With PBEsol, we obtain for ordered Zr1.5Ti0.5N(010) surface (Amm2) (7.7 Å thin film) a density of states N(E) averaged over approximately E_F ± 0.2 eV of 0.907 states/eV per atom. Calculations on Ir2Pd3 (Immm) with vdW-DF-cx yield a density of states N(E) averaged over approximately E_F ± 0.2 eV of 1.356 states/eV per atom. Calculations on a sheet of 1T-TiSe2 (P-3m1) (3 layers) with r²SCAN yield a density of states N(E) averaged over approximately E_F ± 0.2 eV of 0.229 states/eV per atom. With PBEsol, we obtain for WC-type niobium nitride(11-20) surface (5.9 Å thin film) a density of states N(E) averaged over approximately E_F ± 0.2 eV of 0.605 states/eV per atom. Calculations on a two-dimensional (2D) nanosheet of PtHfSe3Te (Pm) (2 monolayers) with LDA yield a density of states N(E) averaged over approximately E_F ± 0.2 eV of 0.231 states/eV per atom. Calculations on CuAu-type InMg with PBEsol yield a density of states N(E) averaged over approximately E_F ± 0.2 eV of 0.405 states/eV per atom and a mean carrier speed at the Fermi energy of 12.55 10⁵ m/s. Calculations on NbVC2(10-10) surface (R-3m) (3.5 Å thin film) with BLYP yield a density of states N(E) averaged over approximately E_F ± 0.2 eV of 0.586 states/eV per atom. Calculations on HfTiC2 (P4/mmm) with r²SCAN yield a density of states N(E) averaged over approximately E_F ± 0.2 eV of 0.125 states/eV per atom.